Simulation summary

Task: estimate the r²SCAN result for orthorhombic Ga4IrRh2 in Cmmm, no. 65.
Answer: volume per atom 14.9 Å³/atom

Task: estimate the r²SCAN result for tetragonal Bi2Pd8As in P4/mmm, no. 123.
Answer: N(EF) including spin-orbit coupling 0.56 per eV per atom

Task: estimate the r2SCAN+U result for orthorhombic rubidium ferrate(VI) in Pnma, no. 62.
Answer: 4p orbital population per Rb atom (occupied states) 6.0, occupied Rb 4p band centre relative to the VBM -8.93 eV, 3d orbital population per Fe atom (occupied states) 5.7, occupied Fe 3d band centre relative to the VBM -4.79 eV, 2p orbital population per O atom (occupied states) 4.8 and occupied O 2p band centre relative to the VBM -2.17 eV

Q: What does r2SCAN shifted to the HSE06 gap + SOC give for Cs2TlAsBr6 in Fm-3m?
A: The static index of refraction (electronic only) is 2.51, the electronic part of the relative permittivity (εel) is 6.32, the refractive index at 589 nm is 2.99, the direct absorption edge (α = 1 μm⁻¹) is 0.94 eV, the calculated excess of the optical onset over the energy gap is 0.15 eV and the direct absorption edge (α = 10 μm⁻¹) is 1.98 eV.

Task: estimate the r²SCAN result for hexagonal ordered Mg0.5Zn4.5Cu in P6/mmm, no. 191.
Answer: reflectance at 450 nm 75 %, reflectance at 550 nm 71 %, reflectance at 633 nm 72 % and reflectance at 650 nm 72 %

Q: What does r²SCAN give for trigonal Sn2K2Ge2O7 in P-3m1, no. 164?
A: The Ge–O nearest-neighbor distance is 1.75 Å, the Sn–O nearest-neighbor distance is 2.09 Å and the K–O nearest-neighbor distance is 2.85 Å.

Q: What does r²SCAN give for monoclinic barium bismuth oxide in C2/m, no. 12?
A: The daylight transmission at 10 nm thickness is 75 %, the bandwidth of hyperbolic dispersion is 1.05 eV and the mean imaginary dielectric constant ε₂ due to interband transitions at wavelengths of 800 to 2500 nm is 2.3.

Task: estimate the r²SCAN result for TeSe3O9 in Cc.
Answer: electron m* at 13° relative to the a axis 2.1 m_0, electron effective mass along a direction 13° from the reciprocal axis c* 3.1 m_0 and effective mass of electrons along the crystallographic b axis 5.6 m_0

Task: estimate the r²SCAN result for cubic PbTm3C in Pm-3m, no. 221.
Answer: E_f -0.74 eV atom⁻¹

Task: estimate the r2SCAN+rVV10 result for Zn2PaI8 in C2/m.
Answer: abs(m_spin) on Pa (SOC) 0.94 Bohr magnetons

Q: What does r2SCAN+rVV10 give for triclinic C4H12BN in P-1, no. 2?
A: The C11 is 19.4 GPa, the C12 is 4.8 GPa, the C13 is 8.2 GPa, the C22 is 22.7 GPa, the C23 is 9.1 GPa and the C33 is 21.3 GPa.

Q: What does HSE06 give for monoclinic CrNa3K3Br8 in C2/m, no. 12?
A: The calculated direct band gap is 2.99 eV.

Task: estimate the r²SCAN result for MnRh2O6 in P42/mnm.
Answer: average Mn spin magnetic moment within the atomic sphere 2.44 Bohr magnetons

Q: What does r²SCAN give for Sc4ZrPd in P4/mmm?
A: The lightness (L*) is 76, the a* is 3, the b* (CIELAB color) is 6 and the chroma C* is 7.

Task: estimate the r2SCAN+rVV10 result for rhombohedral ZrHSeCl in R3m, no. 160.
Answer: bulk modulus B 43 GPa

Task: estimate the HSE06 result for orthorhombic TaRbB2O6 in Pmn2_1, no. 31.
Answer: calculated direct band gap 5.46 eV, calculated band-gap energy (incl. SOC) 5.12 eV and calculated direct band gap with SOC 5.40 eV

Q: What does r2SCAN+U+rVV10 give for trigonal VPbCaCl6 in P-31c, no. 163?
A: The net spin moment is 0.00 μB per atom.

Q: What does r2SCAN+U give for orthorhombic Mo2BiF11 in Ibam, no. 72?
A: The Mo–F nearest-neighbor distance is 1.99 Å and the Bi–F nearest-neighbor distance is 2.34 Å.

Task: estimate the r2SCAN+rVV10 result for monoclinic ULaCs2S4 in P2/m, no. 10.
Answer: lanthanum site moment 0.03 Bohr magnetons and uranium site moment 2.58 Bohr magnetons

Task: estimate the r²SCAN result for NaAg2HCl4 in Fmm2.
Answer: principal EFG component Vzz at the Na site -0.55 ×10²¹ V/m², Na quadrupolar asymmetry parameter ηQ 0.90, Na quadrupolar coupling magnitude 1.38 MHz, max. NQR freq. (Na) 0.779 MHz, principal EFG component Vzz at the Ag site 4.95 ×10²¹ V/m² and Ag quadrupolar asymmetry parameter ηQ 0.52

Q: What does r²SCAN give for BaGeF in R-3m?
A: The DOS at EF is 0.031 per eV per atom.

Q: What does r2SCAN+rVV10 give for RuIrTe6 in P-1?
A: The N(EF) including spin-orbit coupling is 0.48 per eV per atom.

Q: What does r²SCAN give for orthorhombic NiCa2B10 in Pbam, no. 55?
A: The nearest-neighbour B–B distance is 1.67 Å, the Ni–B nearest-neighbor distance is 2.07 Å and the Ca–B nearest-neighbor distance is 2.85 Å.

Q: What does r2SCAN+U give for triclinic Ni3MgLi3O8 in P1, no. 1?
A: The magnetization is 0.087 T.

Task: estimate the r²SCAN result for tetragonal Ir3RuLa2Ge4 in P-4m2, no. 115.
Answer: C11 226 GPa, C12 128 GPa, C13 122 GPa, C33 227 GPa, C44 56.2 GPa and C66 39.8 GPa

Q: What does r2SCAN+rVV10 give for rhombohedral TeSe2 in R-3m, no. 166?
A: The Te–Se nearest-neighbor distance is 2.81 Å.

Q: What does r2SCAN+U shifted to the HSE06 gap give for orthorhombic MoSr2O4 in Pbca, no. 61?
A: The real part of the refractive index for E ∥ a at 589 nm is 2.29, the refractive index for 589 nm light polarised parallel to the b-axis is 2.22 and the index of refraction along c at a wavelength of 589 nm is 2.30.

Task: estimate the HSE06 result for tetragonal Cd2GeSe4 in I-42m, no. 121.
Answer: calculated energy gap 2.35 eV

Q: What does r2SCAN+U+rVV10 give for CuFeBr2Cl2 in P1?
A: The average Bader volume per Cu atom is 14.5 Å³, the average Bader volume per Fe atom is 12.1 Å³, the average Bader volume per Br atom is 34.1 Å³ and the average Bader volume per Cl atom is 29.7 Å³.

Q: What does r2SCAN+rVV10 give for C25H25BrO5 in P1?
A: The conduction-band density-of-states effective mass is 13 m_0, the effective density of states in the conduction band at room temperature is 1.2e+21 cm⁻³, the energy difference between the first and second conduction bands is 0.29 eV, the hole eff. mass is 23 m_0, the valence-band density-of-states effective mass is 13 m_0 and the effective density of states at the valence band edge at room temperature is 1.1e+21 cm⁻³.

Task: estimate the r2SCAN+rVV10 result for monoclinic YSr5Se6 in C2/m, no. 12.
Answer: 4d orbital population per Y atom (occupied states) 1.9, 4p orbital population per Se atom (occupied states) 5.3 and barycentre of the filled part of the Se 4p band referenced to the Fermi energy -4.29 eV

Q: What does r²SCAN give for Li2Mn2As2H in I4/mmm?
A: The Mn quadrupolar coupling magnitude is 27.7 MHz, the max. NQR freq. (Mn) is 8.29 MHz, the principal EFG component Vzz at the As site is -5.95 ×10²¹ V/m², the As quadrupolar asymmetry parameter ηQ is 0.00, the As quadrupolar coupling magnitude is 44.7 MHz and the max. NQR freq. (As) is 22.4 MHz.